r2SCAN+SOC run on Ir3Ni7 in C2/m, neutral H interstitial, 30-atom cell finished: density of states within about 0.4 eV of the Fermi level = 1.473 states/eV per atom
HSEsol run on Ta₅Ni₄P₄ in P1̄, no. 2, Co atom occupying a Ni lattice site (Co_Ni), 1 in 8 finished: density of states within about 0.4 eV of the Fermi level = 0.276 states/eV per atom
r2SCAN+rVV10 run on TiAg₂Al₉ in P4/mmm, no. 123, Au atom occupying an Ag lattice site (Au_Ag), 1 in 8 finished: density of states within about 0.4 eV of the Fermi level = 0.388 states/eV per atom
mBEEF run on Ti12AgIn3 in P4/mmm, neutral Ag-on-In antisite (site 2 of 2), 32-atom cell finished: density of states within about 0.4 eV of the Fermi level = 1.295 states/eV per atom
PBEsol run on RhZn₇ in Fm3̄m, no. 225, neutral C at an interstitial site (Cᵢ), 32-atom cell finished: density of states within about 0.4 eV of the Fermi level = 0.299 states/eV per atom
HSE12s run on Sc4AgZn2In in R-3m, Ga substituting for Zn, 1 in 8 finished: density of states within about 0.4 eV of the Fermi level = 0.543 states/eV per atom
SOGGA run on Ca₃Cu₇Ga₂ in C2/m, no. 12, Ge atom occupying a Ga lattice site (Ge_Ga), 1 in 6 finished: density of states within about 0.4 eV of the Fermi level = 0.465 states/eV per atom
HSE12 run on TiNb₂Mo₃ in P4/mmm, no. 123 finished: density of states within about 0.4 eV of the Fermi level = 0.865 states/eV per atom
MS0 run on Ti₃NTe in Cmcm, no. 63, Bi atom occupying a Ti lattice site (Bi_Ti) (site 2 of 2), 1 in 18 finished: density of states within about 0.4 eV of the Fermi level = 0.596 states/eV per atom
r2SCAN-L run on Ag₃AsSe₄ in P4̄3m, no. 215 finished: density of states within about 0.4 eV of the Fermi level = 0.420 states/eV per atom
r²SCAN run on Sr₂IrGaO₆ in C2/m, no. 12 finished: density of states within about 0.4 eV of the Fermi level = 0.317 states/eV per atom, spin polarisation near the Fermi level = -78.92 %, largest spin moment on one atom = 1.098 μB
PBEsol run on Ca₂Pt₄ZnSi₃ in P4̄m2, no. 115, neutral vacant Pt site (Va_Pt) (site 1 of 3), 40-atom cell finished: density of states within about 0.4 eV of the Fermi level = 0.487 states/eV per atom
AM05 run on Ag₃Cu in P4/nmm, no. 129 finished: density of states within about 0.4 eV of the Fermi level = 0.291 states/eV per atom
HSE06 run on Au₂AgAlTe₄ in I4̄2m, no. 121, neutral vacant Ag site (Va_Ag), 32-atom cell finished: density of states within about 0.4 eV of the Fermi level = 0.525 states/eV per atom
r²SCAN run on La4Cu3Bi8 in P-4m2 finished: density of states within about 0.4 eV of the Fermi level = 0.368 states/eV per atom
r²SCAN run on Pd₃Se₄ in I4₁/amd, no. 141, Te atom occupying a Se lattice site (Te_Se), 1 in 16 finished: density of states within about 0.4 eV of the Fermi level = 0.497 states/eV per atom